Calculated properties

When a (001) thin film of Ag4Cu (~11 Å slab cut parallel to {103} of the tetragonal parent structure, with Zn occupying the outermost Ag sites) is calculated with HISS, the DOS near E_F (about ±0.2 eV) is 0.188 states/eV per atom.
We ran r2SCAN meta-GGA on palladium at the nickel position in NiCuSn6 (space group R-3, no. 148) (substituted fraction x = 1/4) and found that its cell parameter a is 6.280 Å, its c lattice constant is 16.33 Å, its mean dopant-site bond length (CN = 6) is 2.670 Å and its change in average atomic volume is 1.116 %.
When Nb2Pt (space group P4/nmm) is calculated with DFT (PBEsol), the incompressibility is 216 GPa.
We ran PBEsol+D3(BJ) on tellurium at the selenium position (next to 2 Cd and 4 Mg) in Mg2Cd4S3Se3 (space group P2/m, no. 10) (substituted fraction x = 1/6) (remark: doubtful: it includes the strain energy of another functional's geometry) and found that its energy of substitution is 1.24 eV.
We ran DFT (PBEsol) on a (001) thin film of Cr3Co (film thickness ~8 Å, {110}-oriented with respect to the parent cubic axes, Fe in place of the outermost Co) (remark: doubtful) and found that its DOS near E_F (about ±0.2 eV) is 1.065 states/eV per atom, its spin polarization ratio near the Fermi energy is 23.53 % and its maximum local spin moment is 1.730 μB.
We ran DFT (PBEsol) on indium at the germanium position (12-fold site) in V10Ge7 (space group P-31m, no. 162) (substituted fraction x = 1/14) and found that its energy of substitution is 1.78 eV.
When Sr substituting for Ba (site 1 of 2) in NaBa3Ru2O9 (space group P-3m1) (1 in 6) is calculated with r2SCAN+SOC, the DOS near E_F (about ±0.4 eV) is 0.616 states/eV per atom.
We ran HSE06 hybrid DFT on the (010) surface plane of lanthanum indate (LaInO3) (space group P21/m, no. 11) (d_slab = 4.1 Å) and found that its surface formation energy is 0.80 J/m^2.
When Pt2PdCu3 (space group P4/mmm, no. 123) is calculated with EAM (force field), the incompressibility is 172 GPa.
When lanthanum at the hafnium position in Hf2Ge (space group I4/mcm, no. 140) (substituted fraction x = 1/16) is calculated with HSE06 hybrid DFT, the energy of substitution is 1.88 eV.
We ran r2SCAN meta-GGA on oxygen at the nitrogen position in LaVN2 (space group P31, no. 144) (substituted fraction x = 1/18) and found that its DOS near E_F (about ±0.4 eV) is 0.613 states/eV per atom.
We ran MACE-MPA-0 (machine-learned potential) on TaRhP (space group Pnma, no. 62) and found that its mean atomic volume is 14.3 Å³ per atom.
When Pd substituting for Ni (site 1 of 3) in Ni3Bi2Se2 (space group C2/m) (1 in 12) is calculated with r2SCAN meta-GGA, the energy of substitution is -0.26 eV.
We ran r2SCAN meta-GGA on the V11Cr (010) surface (space group Cmmm, no. 65) (d_slab = 18.8 Å) and found that its surface formation energy is 2.68 J/m^2.
We ran MACE-MPA-0 (machine-learned potential) on Sc5Co4Pd (space group P4/mmm) and found that its ΔH_f is -0.47 eV atom⁻¹.
We ran PET-OMat-S (machine-learned potential) on Cu3AgCd2Si2Te8 (space group C2, no. 5) and found that its ΔH_f is -0.18 eV atom⁻¹.